Computed values

According to HSE06 ΔSCF on r2SCAN geometries, an O atom (neighbours Ga at 1.82 Å (which has 4 O), In at 2.06 Å (6 O), In at 2.20 Å (4 O); 2.41 Å from the defect) at an O vacancy with one H 2.6 Å away (charge -1; as H on metal; the missing O was bonded to 3 In; the metals nearest to the vacant site are In at 1.5 Å, In at 2.0 Å, In at 2.3 Å, Ga at 3.1 Å and Zn at 3.2 Å) in amorphous In-Ga-Zn oxide (In:Ga:Zn = 2:3:1) (remark: not checked against measurements; a learned potential made the glass; metals trap two of the electrons, and in HSE06 such forms are almost never as stable as charge +1; without the cell's charged background, about 0.2 eV higher per unit of positive charge) has a core-level O 1s binding-energy shift (relative to its element's mean in the defect-free film) of -0.76 eV.
According to HSE06 ΔSCF on r2SCAN+rVV10 geometries, an O atom (in C4H10GaO3; bonded to 2 O) of the adsorbed product of the step O-GaEt2* + O3 → O-GaEt(CH2CH2-OOOH)* (earlier: GaEt3 binds at O-H and loses Et as C2H6) on α-cristobalite SiO2(101) with 4.9 Q³ silanols/nm² (coverage 0.61 per nm²) (remark: not checked against measurements; the product may have lower forms; less sure, as electrons probably drifted into a level that the hole pulls down) has a core-level O 1s binding-energy shift (relative to O bonded to 2 O in gaseous O3) of -6.96 eV.
According to HSE06 ΔSCF on r2SCAN geometries, an O atom (of a hydroxyl; neighbours In at 2.15 Å (which has 5 O), In at 2.20 Å (6 O), In at 2.25 Å (6 O); H at 0.986 Å; 0.99 Å from the defect) at interstitial H (charge +1; as a hydroxyl; nearest metals In at 2.5 Å, In at 2.7 Å, Ga at 2.7 Å, In at 2.7 Å and In at 2.9 Å) in a-InGaO (In:Ga = 2:1) (remark: a learned potential made the glass; without the cell's charged background, about 0.2 eV higher per unit of positive charge) has a core-level O 1s binding-energy shift (relative to its element's mean in the defect-free film) of 1.88 eV.
According to r2SCAN ΔSCF on HSE06 geometries, an O atom (bonded to 3 Si at 1.76 to 1.81 Å; 4.7 Å from the defect's centre; 5.7 Å into the amorphous SiO2 from the other interface) at an O vacancy (charge +2; 3.0 Å into the amorphous SiO2 from the interface) in a stack of a-SiO2 on a-InGaZnO4 (remark: atoms' shifts narrowly missed their lab check; one small model of the interface; includes a wider rearrangement of the stack; atoms move off their sites; not converged with the cell's size) has a core-level O 1s binding-energy shift (relative to the same atom without the defect) of 3.02 eV.
At the PBEsol ΔSCF on HSE06 geometries level, an O atom (bonded to 2 Si at 1.61 to 1.63 Å with an angle of 171°; 2.7 Å from the defect's centre; 1.4 Å into the amorphous SiO2 from the interface at the C face (000-1) of 4H-SiC) at a C dangling bond (backed by three Si) with added F (charge 0; 0.2 Å into the 4H-SiC from the interface at the C face (000-1) of 4H-SiC) in a stack of nitrided 4H-SiC/SiO2 stack with (0001) and (000-1) interfaces (remark: atoms' shifts narrowly missed their lab check; one small model of the interface) shows a core-level O 1s binding-energy shift (relative to the same atom without the defect) of -0.18 eV, an initial-state part of the O 1s shift (relative to the same atom without the defect) of -0.22 eV and a final-state (screening) part of the O 1s shift (relative to the same atom without the defect) of 0.04 eV.